Calculated properties

Task: estimate the PBE0-D3(BJ)//ωB97X-D3(BJ) result for the reactant complex of the gas-phase abstraction RhH(CO)4 + CH3 → Rh(CO)4 + CH4 (doublet) (remark: not checked against measurements).
Answer: ΔH_298 with respect to the isolated reactants -1.1 kJ mol⁻¹

Task: estimate the PW6B95-D3(BJ)//ωB97X-D3(BJ) result for the pre-reaction complex of the gas-phase reaction CH3CH2OH + Si(O)(OSiH3)3 → CH3CHOH + Si(OH)(OSiH3)3 (doublet; second reactant: a molecular model of a non-bridging oxygen, which is an Si-O radical; surface modeled: silica) (remark: not checked against measurements).
Answer: ΔH_298 with respect to the isolated reactants -39.5 kJ mol⁻¹

Q: What does r²SCAN-D4//ωB97X-D3(BJ) give for the entrance-channel complex of the gas-phase MoO2Br2 + Si(OCH3)(OSiH3)3 → MoO(OSi(OSiH3)3)(CH3O)Br2 reaction (singlet; second reactant: a molecular model of a methoxy group; surface modeled: silica) (remark: not checked against measurements)?
A: The ΔH_298 with respect to the isolated reactants is -39.9 kJ mol⁻¹.

Q: What does ωB97M-V//ωB97X-D3(BJ) give for the entrance-channel complex of the gas-phase MoO2Br2 + Si(OH)(NH2)3 → MoO(OSi(NH2)3)(OH)Br2 reaction (singlet; second reactant: a molecular model of a silanol on nitride; surface modeled: silicon nitride) (remark: not checked against measurements)?
A: The ΔH_298 with respect to the isolated reactants is -79.6 kJ mol⁻¹.